Computed values

formula	space group	system	method	average Be–As bond length (3 bonds of the defect Be, 64-site supercell, single k-point) [angstrom]
CuAu-I ordered InGaAs2	P-4m2	Be on Ga's site next to a vacancy of As, In and Ga in alternate (001) planes (the real alloy is mostly random), charge 0, Cs symmetry	RPBE at r2SCAN's lattice	2.217